Calculations on an inhibitor layer of imidazole (bound by imidazole → C3H3N2* + ½ H2) on clean (100)-oriented TiN surface (supercell area 1.78 nm², surface density 0.6 molecules per nm²) with r²SCAN+rVV10 yield a mean N-Ti bond length to the surface of 2.25 Å, a mean charge of a molecule's largest adsorbed fragment from Bader analysis of -0.74 e and a Δμ$_z$ of the cell relative to the uninhibited surface, with z along the outward normal and positive meaning positive end outward of -0.53 e Å.